DFT results

Compound & Space group & Method & Remark & Mixing energy relative to Mg2SnO4 and Zn2SnO4 in the Pbam structure [meV per atom] \\
\hline
Mg3ZnSn2O8 & Pm & r²SCAN & doubtful: it includes the strain energy of another functional's geometry & 7.577 \\
orthorhombic SnZnMgO4 & Pmc2_1, #26 & revPBE+U & doubtful: it includes the strain energy of another functional's geometry & 7.541 \\